Compound  Symmetry  Functional  Maximum thickness-shear-mode (TSM) coupling coefficient k² [%]  Maximum effective transverse piezoelectric coefficient e31,f [C/m²]  Maximum energy harvesting figure of merit [GPa]
germanium(IV) sulfate  R3, no. 146  r2SCAN  2.2  0.44  3.1
Ga5As2PS3  Pmm2, no. 25  r2SCAN  1.6  0.23  0.52
CuMn2InSe4  I-42m, no. 121  r2SCAN+rVV10 and HSE06  0.8  0.14  0.25
CeSc3(BO3)4  R32  r2SCAN+U and HSE06  12.4  1.52  19.3